## bare Mo(110) surface versus an amorphous Si₃N₄ surface with 4.3 NH₂ per nm² and 4.3 NH per nm², initial uptake of MoCl5 after the inhibitor trichloro(propyl)silane (100 Pa; a layer with a one-molecule gap in each cell wherever it stays), at 10 Pa precursor
transition-state theory on optB88-vdW//r2SCAN+rVV10 (no better than guessing on published processes) results
remark: r2SCAN+rVV10 missed its lab check on sticking probabilities; first steps on ideal surfaces, not a film's selectivity; one patch of a glass that a learned potential made; the slab has a lower form; this approach missed its lab check on selectivity; uptake on Mo(110) may be too high; uptake on Si3N4 is rough
log10(R_Mo(110)/R_Si₃N₄) for uptake at 250 °C: 10.2
log10(R_Mo(110)/R_Si₃N₄) for uptake at 400 °C: 9.2